At the DFT-r2SCAN level, ordered BeSe0.5Te0.5 (No. 122) shows a cell parameter a of 5.418 Å, a c of 10.82 Å, a volumetric mass density of 4.696 g/cm^3, an average distance from each atom to its closest neighbor of 2.305 Å and an average distance from Be to its 4 nearest neighbors of 2.348 Å.